We ran r2SCAN+rVV10 on r2SCAN geometries on Ir dissolved interstitially in a-Si:H with 10% H (q = 0 e, averaged over the simulation cells) (remark: not checked against measurements; a learned potential made the glass; a lower path may be missing; a saddle is unconfirmed) and found that its energy barrier to migrate 10 Å from the most stable site is 2.31 eV.
When an H atom (neighbours Ga at 1.51 Å (which has 3 O), In at 2.17 Å (6 O); nearest O at 2.13 and 2.40 Å) at an O vacancy with one H 3.3 Å away (charge 0; as H on metal; the missing O was bonded to 3 Ga; the metals nearest to the vacant site are Ga at 1.4 Å, Ga at 1.8 Å, Ga at 2.2 Å, Ga at 3.2 Å and Ga at 3.6 Å) in amorphous In-Ga-O with In:Ga = 1:5 is calculated with HSE06 on r2SCAN geometries (remark: not checked against measurements; a learned potential made the glass; this form is never the stable one in HSE06), the ¹H isotropic hyperfine coupling constant is 5.9 MHz, the principal ¹H hyperfine coupling constant of least magnitude is 4.5 MHz, the ¹H hyperfine coupling tensor principal component (intermediate in magnitude) is 5.1 MHz and the ¹H hyperfine interaction along the principal axis of strongest coupling is 8.1 MHz.
When interstitial-type O defect near the boundary of non-crystalline HfO2 on non-crystalline Al2O3 (1.8 Å into amorphous HfO2 from interface 1, bonded to 2 Al + 1 O at charge +2 and to 4 Al at charge -2, EF at the VBM of amorphous HfO2, vs O2 molecules) is calculated with r2SCAN (remark: one site in one model; the defect moves or rebonds away from this site; not checked against measurements), the formation energy (q = 0) is 0.75 eV.
When O interstitial at the c-type screw TD in aluminum nitride in P6_3mc (screw dislocation, b = [0001], line parallel to b, lowest-energy core configuration found, 1 defect per 10.0 Å of dislocation length) is calculated with r2SCAN (remark: not checked against measurements), the charge transition level ε(+2/0) at the dislocation core, relative to the bulk VBM is 1.43 eV, the charge transition level ε(0/-2) at the dislocation core, relative to the bulk VBM is 2.89 eV, the charge transition level ε(+2/0) in the bulk, relative to the VBM is 1.23 eV and the charge transition level ε(0/-2) in the bulk, relative to the VBM is 2.70 eV.